BLYP+D3 run on NaMg2AlSe4 (I-42m), (100) surface, 12.6 Å film (remark: doubtful: it includes the strain energy of another functional's geometry) finished: specific surface energy = 0.91 J/m²
vdW-DF2 run on Fe4CoAl2(0001) (R-3m), film thickness 17.3 Å finished: specific surface energy = 2.19 J/m²
SevenNet-l3i5 (machine-learned potential) run on ScV2B6 (P6/mmm), (10-10) surface, 9.1 Å film finished: specific surface energy = 3.21 J/m²
r2SCAN+SOC run on Ti4BiN2S(11-20) (P-6m2), film thickness 8.0 Å (remark: doubtful: it includes the strain energy of another functional's geometry) finished: specific surface energy = 1.40 J/m²